r²SCAN predicts that S substituted for the threefold-coordinated N of a dangling bond backed by three Ga, near the interface of SiO2 with the polar faces of Al0.25Ga0.75N (1.1 Å from the SiO2/N-face Al0.25Ga0.75N(000-1) interface (interface 2), on the Al0.25Ga0.75N side) (remark: one site in one model; not checked against measurements) has a passivation reaction energy (negative if exothermic) exchanging atoms with orthorhombic S8 and N2 molecules (Fermi level at mid-gap of Al0.25Ga0.75N) of -0.76 eV.